DFT results

We ran r²SCAN+D3(BJ)-ATM on the (100) surface plane of AlNO2Zn2 (space group No. 36) (film 9.5 angstroms in thickness) and found that its VBM depth below vacuum is 5.8 eV.
We ran r²SCAN on the (100) surface plane of Cd2HgS2Te (space group No. 119) (film 8.6 angstroms in thickness) and found that its VBM depth below vacuum is 5.6 eV.
When the (11-20) surface plane of Cl6IrMgRb (space group No. 149) (film 6.3 angstroms in thickness) is calculated with r²SCAN, the VBM depth below vacuum is 6.6 eV.
We ran GGA-PBEsol on the (11-20) surface of MgHg3S3Se (space group R3m) (4.2 Å film) and found that its VBM depth below vacuum is 5.7 eV.
We ran HSEsol on the (100) surface plane of ordered Cd0.25Zn0.75O (space group No. 121) (film 9.4 angstroms in thickness) and found that its VBM depth below vacuum is 7.3 eV.
We ran GGA-PBEsol on the (001) surface plane of BiNbO4 (space group No. 88) (film 8.4 angstroms in thickness) and found that its VBM depth below vacuum is 7.0 eV.
We ran TM on the (11-20) surface plane of AuCsF6 (space group No. 166) (film 8.1 angstroms in thickness) and found that its VBM depth below vacuum is 8.8 eV.
We ran r²SCAN on a 2D sheet of Cl3INV and found that its VBM depth below vacuum is 6.9 eV.
We ran GGA-PBEsol on the (010) surface plane of FH2ORb (space group No. 62) (film 4.1 angstroms in thickness) (remark: doubtful: the cells may differ in a second way, such as a distortion that only some of them made, so their differences needn't come from the stated change) and found that its VBM depth below vacuum is 6.1 eV.
We ran r²SCAN+SOC on the (11-20) surface plane of AsLaSbY (space group No. 160) (film 8.6 angstroms in thickness) and found that its VBM depth below vacuum is 3.8 eV.
We ran HSE on the (11-20) surface of InAl4N2P3 (space group R3m) (3.6 Å film) and found that its VBM depth below vacuum is 6.1 eV.
We ran LAK on the (010) surface of SiGe (space group P21/m) (7.8 Å film, hydrogen-capped) and found that its VBM depth below vacuum is 4.8 eV.